In4I2BrCl (Cm, no. 8)
functional: DFT (PBEsol)
mean bond length at the Br site for 3-fold coordination: 3.008 Å
mean bond length at the Cl site for 3-fold coordination: 2.918 Å

Sr4Br3Cl5 (Pm, no. 6)
functional: hybrid DFT (HSE06)
mean bond length at the Br site for 3-fold coordination: 3.097 Å
mean bond length at the Cl site for 3-fold coordination: 2.981 Å